Simulation summary

Within r2SCAN ΔSCF on r2SCAN+rVV10 geometries, an F atom (bonded to C, and to Hf of the surface; one of 2 alike) of intact adsorbed octafluorocyclobutane on bare monoclinic HfO2(-111) (coverage 0.76 per nm²) (remark: not checked against measurements) is found to have a core-level F 1s binding-energy shift (relative to F bonded to C in gaseous C4F8) of -0.50 eV, an initial-state part of the F 1s shift (relative to F bonded to C in gaseous C4F8) of 0.93 eV and a final-state (screening) part of the F 1s shift (relative to F bonded to C in gaseous C4F8) of -1.43 eV.
Within PBEsol ΔSCF on r2SCAN+rVV10 geometries, an F atom (in F3S, which has no bond to the surface; bonded to S; one of 3 alike) of reacted SF6 (split into F3S (with no bond to the surface) and 3 × F (on Ru)) on Ru(0001) with one hcp-bound O atom per four top-layer Ru atoms (2×2 periodicity) (adsorbed at an areal density of 0.99/nm²) (remark: not checked against measurements; other products may be lower; a charge-transfer final state, so the main line may lie higher) is found to have a core-level F 1s binding-energy shift (relative to F bonded to S in gaseous SF6, after adding the adsorbate-free surface's work function) of -2.59 eV.
An F atom (bonded to Si of the surface) of reacted BF3 (split into CH3BF2 (with CH3 from the slab, with no bond to the surface) and F (on Si)) on amorphous SiO2 with 4.1 Si-CH3 per nm² (coverage 0.69 per nm²) was studied in r2SCAN ΔSCF on r2SCAN+rVV10 geometries (remark: not checked against measurements; one small patch, and a learned potential made the glass; other products may be lower), where its core-level F 1s binding-energy shift (relative to F bonded to B in gaseous BF3) equals -3.11 eV, its initial-state part of the F 1s shift (relative to F bonded to B in gaseous BF3) equals -1.37 eV and its final-state (screening) part of the F 1s shift (relative to F bonded to B in gaseous BF3) equals -1.74 eV.
Within r2SCAN ΔSCF on r2SCAN+rVV10 geometries, an F atom (bonded to C; one of 6 alike) of intact adsorbed hexafluoroacetylacetone (enol) on Ir(111) with a quarter monolayer of O adsorbed at fcc hollows in a (2×2) pattern (adsorbed at an areal density of 0.98/nm²) (remark: not checked against measurements; a bond of the surface opens) is found to have a core-level F 1s binding-energy shift (relative to F bonded to C in gaseous Hhfac, 1.34 Å from its heavy neighbour, after adding the adsorbate-free surface's work function) of -1.89 eV, an initial-state part of the F 1s shift (relative to F bonded to C in gaseous Hhfac, 1.34 Å from its heavy neighbour, after adding the adsorbate-free surface's work function) of 0.24 eV and a final-state (screening) part of the F 1s shift (relative to F bonded to C in gaseous Hhfac, 1.34 Å from its heavy neighbour, after adding the adsorbate-free surface's work function) of -2.13 eV.
An F atom (bonded to Ta; F-Ta 1.88 Å; one of 3 alike) of intact adsorbed TaF5 on bare Si(100), with buckled dimers (p(2×2)) (coverage 0.85 per nm²) was studied in r2SCAN ΔSCF on r2SCAN+rVV10 geometries (remark: not checked against measurements; partly dissociated, with a bond stretched by over 18%; less sure, as electrons probably drifted into a level that the hole pulls down), where its core-level F 1s binding-energy shift (relative to F bonded to Ta in gaseous TaF5, 1.84 Å from its heavy neighbour) equals -2.89 eV and its final-state (screening) part of the F 1s shift (relative to F bonded to Ta in gaseous TaF5, 1.84 Å from its heavy neighbour) equals -2.19 eV.
An F atom (bonded to Si, and to Al of the surface) of intact adsorbed SiMe3F on clean NiAl(110) (adsorbed at an areal density of 1.08/nm²) was studied in r2SCAN ΔSCF on r2SCAN+rVV10 geometries (remark: not checked against measurements; the hole is probably overscreened in this small cell), where its core-level F 1s binding-energy shift (relative to F bonded to Si in gaseous SiMe3F, after adding the adsorbate-free surface's work function) equals -0.10 eV and its final-state (screening) part of the F 1s shift (relative to F bonded to Si in gaseous SiMe3F, after adding the adsorbate-free surface's work function) equals -2.55 eV.
Within r2SCAN ΔSCF on r2SCAN+rVV10 geometries, an F atom (bonded to Ti of the surface) of adsorbed atomic F on (111)-oriented TiN with O on every N site of the next growth layer and H attached to one of every three such O atoms (adsorbed at an areal density of 1.08/nm²) (remark: not checked against measurements; an idealized termination; a bond of the surface opens; the hole is probably overscreened in this small cell) is found to have a core-level F 1s binding-energy shift (relative to F bonded to H in gaseous HF, after adding the adsorbate-free surface's work function) of -5.53 eV and a final-state (screening) part of the F 1s shift (relative to F bonded to H in gaseous HF, after adding the adsorbate-free surface's work function) of -4.98 eV.
Within PBEsol ΔSCF on r2SCAN+rVV10 geometries, an F atom (bonded to 3 Zr of the surface) of reacted F2 (split into 2 × F (on Zr)) on clean monoclinic ZrO2(-111) surface (adsorbed at an areal density of 0.75/nm²) (remark: not checked against measurements; other products may be lower) is found to have a core-level F 1s binding-energy shift (relative to F bonded to F in gaseous F2) of -6.54 eV.
An F atom (in C4F6, which has no bond to the surface; bonded to C; F-C 1.30 Å; one of 2 alike) of reacted octafluorocyclobutane (split into C4F6 (with no bond to the surface) and 2 × F (on Si)) on clean NiSi(010) (Pnma setting, b the shortest axis) (adsorbed at an areal density of 0.89/nm²) was studied in r2SCAN ΔSCF on r2SCAN+rVV10 geometries (remark: not checked against measurements; the thin slab distorts; the surface is metastable, as it has a lower form; other products may be lower; a charge-transfer final state, so the main line may lie higher), where its core-level F 1s binding-energy shift (relative to F bonded to C in gaseous C4F8, after adding the adsorbate-free surface's work function) equals -1.63 eV and its final-state (screening) part of the F 1s shift (relative to F bonded to C in gaseous C4F8, after adding the adsorbate-free surface's work function) equals -2.03 eV.
Within RPBE ΔSCF on r2SCAN+rVV10 geometries, an F atom (bonded to Hf, and to Mo of the surface; one of 2 alike) of intact adsorbed HfF4 on Mo(110), with half a layer of O in threefold hollows (2×1) (coverage 0.89 per nm²) (remark: not checked against measurements) is found to have a core-level F 1s binding-energy shift (relative to F bonded to Hf in gaseous HfF4, after adding the adsorbate-free surface's work function) of -3.01 eV.
Within HSE06 ΔSCF on r2SCAN+rVV10 geometries, an F atom (in F3Si; bonded to Si; one of 3 alike) of reacted SiF4 (split into F3Si (on N) and F (on Si)) on amorphous Si3N4 (NH2: 4.3 nm⁻², NH: 4.3 nm⁻²) (adsorbed at an areal density of 0.86/nm²) (remark: not checked against measurements; one small patch, and a learned potential made the glass; the surface is metastable, as it has a lower form; other products may be lower) is found to have a core-level F 1s binding-energy shift (relative to F bonded to Si in gaseous SiF4) of -3.40 eV.
Within HSE06 ΔSCF on r2SCAN geometries, a complex of a F interstitial defect and a F interstitial defect (F_{i}–F_{i}) in monoclinic InGaZnO4 (P2/m, no. 10) (Ga and Zn ordered in rows, charge -2, on the O site with 2 Ga at 1.90 Å and 2 Zn at 1.99 to 2.34 Å, atom: F with 1 Ga at 1.87 Å, 2 Zn at 1.99 to 2.18 Å and 2 O at 2.37 to 2.42 Å, part of the defect) (remark: such values missed their lab check, which had only other elements) is found to have a core-level F 1s binding-energy shift (relative to F on O's site at charge +1) of -2.15 eV.